Computed values

We ran r2SCAN meta-GGA on interstitial Be in amorphous TaC (relaxed from the largest voids, mean over sites) (remark: a learned potential made the glass) and found that its magnetic moment of Be (at rest) is 0 μB and its distance from Be to its nearest atom (at rest) is 1.79 Å.